Calculated properties

With HISS, we obtain for the (100) surface of Hf2WTiO8 in Cmm2 (10.0 Å film) (remark: doubtful) an electron affinity of 3.8 eV. With r2SCAN+D3(BJ), we obtain for the (0 1 0) face of monoclinic ordered In₀.₂₅Al₀.₇₅P₀.₅As₀.₅ in Cm (4.0-Å-thick slab) an electron affinity of 3.6 eV. Calculations on the (1 1 0) face of tetragonal ZrMoO₄ in I4₁/amd (5.3-Å-thick slab) with DFT-r2SCAN yield an electron affinity of 3.1 eV. Calculations on the (1 0 0) face of tetragonal barium aluminum sulfide in I422 (11.5-Å-thick slab) with BEEF-vdW yield an electron affinity of 3.2 eV. With DFT-r2SCAN, we obtain for the (1 0 0) face of tetragonal ZnIn₂SnSb₄ in I4̄2m (12.8-Å-thick slab) an electron affinity of 4.5 eV. With DFT-PBEsol, we obtain for the (11-20) surface of InGa2N2As in P3m1 (3.6 Å film) an electron affinity of 3.6 eV. Calculations on the (11-20) surface of CaHgBr2 in R-3m (18.7 Å film) with DFT-HSE06 (remark: doubtful: the result may owe much to the strain of another method's geometry) yield an electron affinity of 2.3 eV. Calculations on a (001) film of MnO2 (about 10 Å thick) with DFT-r2SCAN (remark: not the ground state) yield an electron affinity of 6.9 eV.